Calculated properties

Ta₃WC₃ (tantalum tungsten carbide) in R3m, (112̄0) face, 7.7 Å thick film
functional: DFT (r2SCAN)
WF: 4.04 eV

SrCaPb₄Sn₂Te₈ in I4/mmm
functional: DD-r2SCANH
calculated energy band gap: 1.13 eV

ZrTa2Si2 in P4/mbm, W substituting for Zr, 1 in 6
functional: DFT-PBEsol
substitutional energy: 1.53 eV

Ca2LaGa6 in P6/mmm
functional: hybrid DFT (HSE06)
remark: doubtful: it includes the strain energy of another functional's geometry
ΔEf: -0.60 eV per atom

YScAlInN₄ in P2/m, neutral Y-on-Sc antisite, 32-atom supercell, elemental reference states
functional: hybrid DFT (HSE06)
remark: doubtful: it includes the strain energy of another functional's geometry
formation energy E_f: 0.84 eV

La8Pt2Se2TeS3 in C2/m
functional: hybrid DFT (HSE06)
remark: doubtful: it includes the strain energy of another functional's geometry
mixing energy relative to La₄PtSeS₂ and La₄PtSeTe₂ in the Imma structure: 18.11 meV/atom

Sc3Pt4In in R-3m, neutral Sc-on-In antisite, 32-atom cell
functional: DFT (r2SCAN)
mean outward NN displacement Δr around the defect: -0.034 Å
greatest distance moved by any host atom: 0.098 Å

Al₂AsSb in I4̄2d
functional: DFT-PBEsol
remark: doubtful
average high-frequency dielectric constant: 10.95
zero-frequency electronic refractive index (directional average): 3.309

Fe-Pt-Ni compound Fe₃Pt₂Ni in C2/m
functional: DFT (r2SCAN)
ΔEf: -0.20 eV per atom

ScGe₂TaO₈ in I4̄
functional: hybrid DFT (HSE06)
calculated largest Eg near the Fermi energy: 5.278 eV
calculated energy gap between occupied and unoccupied states: 5.278 eV

HfS₂ (hafnium sulfide) in R3̄m, nanosheet, 3 ML
functional: HSEsol
calculated energy band gap: 1.84 eV
measured: bulk HfS2 (C6): band gap = 1.96 eV (indirect)

Ba₂SeTe(001) slab in Pmmn, 9.6 Å thick film
functional: evGW0@r2SCAN
calculated energy band gap: 3.50 eV

In-Ga-Al compound InGa₄Al in C2/m, (110) face, 11.8 Å thick film
functional: PET-OMat-S (machine-learned potential)
surface energy: 0.50 J m-2

Mg-Ag-Cu compound MgAgCu₂ in I4/mmm, (100) face, 5.8 Å thick film
functional: hybrid DFT (HSE06)
electronic DOS in a window of about ±0.2 eV centered on the Fermi energy: 0.294 states/eV per atom

CaLaPd₅P₂ (calcium lanthanum palladium phosphide) in P4/mmm, Sr-on-La substitution, 1 in every 4 substituted
functional: DFT (r2SCAN)
unit cell dimension a: 4.225 Å
lattice constant c: 8.720 Å
mean dopant-site bond length (CN = 16): 3.178 Å
volumetric strain based on volume per atom: -0.201 %

ScPoBr in Pmmn, nanosheet, 1 layer thick
functional: HSEsol
calculated energy band gap: 0.88 eV

Ir₂CuO₆ (iridium copper oxide) in P4₂/mnm, F-on-O substitution (site 1 of 2), 1 in every 24 substituted
functional: hybrid DFT (HSE06)
remark: doubtful: the cells may differ in a second way, such as a distortion that only some of them made, so their differences needn't come from the stated change
substitutional energy: -1.27 eV

Fe-Ir-Ga compound FeIr₃Ga₂ in P4/mmm, (101) face, 5.7 Å thick film
functional: DFT (r2SCAN)
electronic DOS in a window of about ±0.2 eV centered on the Fermi energy: 0.460 states/eV per atom
spin polarization ratio near the Fermi energy: 0.29 %
maximum site-projected spin moment: 3.350 μB

RbTlS (rubidium thallium sulfide) in P3m1, (112̄0) face, 8.6 Å thick film
functional: HISS
ionization potential: 4.08 eV

Mo-Ir-Al compound MoIr₅Al₄ in P4/mmm, (101) face, 11.4 Å thick film
functional: DFT (r2SCAN)
surface energy: 2.90 J m-2

Cu2Ti3O8 in C2/m, Sb substituting for Ti (site 1 of 2), 1 in 6
functional: DFT (r2SCAN)
remark: not the ground state; doubtful
substitutional energy: 5.55 eV

Ca-Ag-Zn compound CaAg₂Zn₂ in I4/mmm, Au-on-Ag substitution, 1 in every 10 substituted
functional: DFT (r2SCAN)
unit cell dimension a: 4.221 Å
lattice constant c: 11.19 Å
mean dopant-site bond length (CN = 8): 2.812 Å
volumetric strain based on volume per atom: -0.123 %

cubic perovskite BaFeO₃
functional: HSE12s
maximum site-projected spin moment: 3.985 μB

Ba-Sr-Cd-Hg compound BaSrCd₂Hg₂ in Imm2
functional: PET-OMAD-S (machine-learned potential)
ΔEf: -0.40 eV per atom